Simulation summary

Within HSE06, Ba2FeUO6 [Fm-3m] is found to have a computed direct gap Eg^dir of 3.93 eV. MgNi4P2 [P42/mnm] was studied in r²SCAN, where its average net Bader charge per Mg atom equals 1.68 e, its average net Bader charge per Ni atom equals -0.04 e and its average net Bader charge per P atom equals -0.77 e.